Calculated properties

When Hf2PdZn16 (R3m) is calculated with DFT-r2SCAN, the smallest zinc–zinc separation d_min is 2.45 Å, the closest Pd–Zn contact distance is 2.62 Å, the closest Hf–Zn contact distance is 2.94 Å and the closest Hf–Pd contact distance is 3.00 Å.
When strontium gallate (SrGa2O4) (P2_1) is calculated with DFT-r2SCAN, the closest Ga–O contact distance is 1.83 Å and the closest Sr–O contact distance is 2.50 Å.
We ran DFT-r2SCAN on moly disilicide (MoSi2) (Pnma) and found that its smallest silicon–silicon separation d_min is 2.42 Å and its closest Mo–Si contact distance is 2.52 Å.
When C10H5BrCl2N2 (P2_1) is calculated with r2SCAN+rVV10, the closest C–H contact distance is 1.08 Å, the closest C–N contact distance is 1.32 Å, the smallest carbon–carbon separation d_min is 1.38 Å, the closest C–Cl contact distance is 1.73 Å and the closest C–Br contact distance is 1.88 Å.
When Pd5Ag2Au5 (C2/m) is calculated with DFT-r2SCAN, the closest Pd–Ag contact distance is 2.82 Å and the closest Pd–Au contact distance is 2.82 Å.
We ran DFT-r2SCAN on SrMg3 (R-3m) and found that its smallest magnesium–magnesium separation d_min is 3.10 Å and its closest Sr–Mg contact distance is 3.67 Å.
We ran DFT-r2SCAN on Ba3SrSi2O8 (P-3m1) and found that its closest Si–O contact distance is 1.61 Å, its closest Ba–O contact distance is 2.42 Å and its closest Sr–O contact distance is 2.42 Å.
We ran r2SCAN+rVV10 on C10H8N14O10 (P-1) and found that its closest H–N contact distance is 1.02 Å, its closest C–H contact distance is 1.08 Å, its closest O–N contact distance is 1.23 Å, its closest C–N contact distance is 1.30 Å and its closest C–O contact distance is 1.34 Å.
When Cu2AgZn6 (C2/m) is calculated with DFT-r2SCAN, the closest Cu–Zn contact distance is 2.51 Å and the closest Ag–Zn contact distance is 2.74 Å.
We ran DFT-r2SCAN on BaLaRhO4 (I4mm) and found that its closest Rh–O contact distance is 2.02 Å, its closest La–O contact distance is 2.38 Å and its closest Ba–O contact distance is 2.54 Å.
We ran r2SCAN+rVV10 on C14H18BrNO4S (P21) and found that its closest C–H contact distance is 1.08 Å, its closest C–O contact distance is 1.21 Å, its smallest carbon–carbon separation d_min is 1.39 Å, its closest C–N contact distance is 1.39 Å, its closest O–S contact distance is 1.44 Å and its closest C–Br contact distance is 2.00 Å.
We ran r2SCAN+rVV10 on gallium oxide bromide (GaOBr) (Pca2_1) and found that its closest Ga–O contact distance is 1.86 Å and its closest Ga–Br contact distance is 2.25 Å.
We ran DFT-r2SCAN on Y4InSn3 (Pmm2) and found that its closest In–Sn contact distance is 2.94 Å, its smallest tin–tin separation d_min is 3.01 Å, its closest Y–Sn contact distance is 3.10 Å and its closest Y–In contact distance is 3.15 Å.
We ran r2SCAN+rVV10 on LaCeO2Br2 (P4mm) and found that its closest Ce–O contact distance is 2.37 Å, its closest La–O contact distance is 2.39 Å, its closest Ce–Br contact distance is 3.27 Å and its closest La–Br contact distance is 3.27 Å.
We ran DFT-r2SCAN on ScMgPdPt (P4mm) and found that its closest Mg–Pd contact distance is 2.78 Å and its closest Sc–Pt contact distance is 2.78 Å.
When vanadium(IV) chloride (VCl4) (P-1) is calculated with r2SCAN+U+rVV10, the closest V–Cl contact distance is 2.14 Å.